tetragonal trinickel phosphide; RPBE; magnetic moment 0.00 μB/atom
spinel trinickel tetrasulfide; LAK; magnetic moment 0.00 μB/atom
filled skutterudite LaFe$_4$Sb$_{12}$; HSE06 (remark: in its own antiferromagnetic order); magnetic moment 0.00 μB/atom
C14 ScMn2 [P63/mmc]; RPBE; magnetic moment 0.07 μB/atom